Computed values

With r²SCAN+rVV10, we obtain for Cs4Cl3F [Cmmm] a hole effective mass along the c axis of 4.0 m0, a hole effective mass along the a axis of 34 m0 and a hole effective mass along [010] of 46 m0.